DFT results

compound  case  functional  remark  first (lowest) phonon-scattering resonance frequency, from phase shifts, whether sharp or broad [THz]
c-BN  arsenic replacing boron, +1 charge state with 1 unpaired e⁻  PBEsol (partly with r2SCAN force constants) + T-matrix  not checked against measurements; the defect's scattering is probably a little low; a charged defect's resonance can depend on the cell's size; leaves out scattering by the defect's spin or reorientation; from a small supercell, whose images affect the defect strongly  7.5